compound, space group, functional, computed E_onset − E_g [eV], direct optical absorption onset E_onset at 10 μm⁻¹ [eV], optical absorption coefficient for vertical transitions at a wavelength of 589 nm [per μm], maximum theoretical PV efficiency for a 0.5-micrometer-thick absorber (direct absorption only) [%]
Ba2YAlSe5, P-1, r2SCAN+rVV10 shifted to the HSE06 gap, 0.77, 3.89, 0.00, 2.3